Simulation summary

Compound & Symmetry & System & lab value & Method & Remark & Result \\
\hline
TiW2MoSi8 & Cmmm, no. 65 & - & - & PET-OMat-S (machine-learned potential) & without LO-TO splitting & highest zone-center phonon frequency 417 cm-1 \\
manganese gallate & Fd-3m, no. 227 & +1.5% strain applied along the [110] axis & MnGa2O4 (spinel, Fd-3m): ordered moment = 3.6 μB (for Mn, Mn2+ on tetrahedral A sites, neutron diffraction) & DFT (PBEsol) & - & largest spin moment on one atom 4.338 μB; energy relative to the unstrained cell 1.247 meV/atom; uniaxial stress, positive in tension 2.607 GPa \\